AlClBrI [P2_1/m] by rVV10 -> min. optical phonon freq. at Γ (imag. as negative) 19.46 cm-1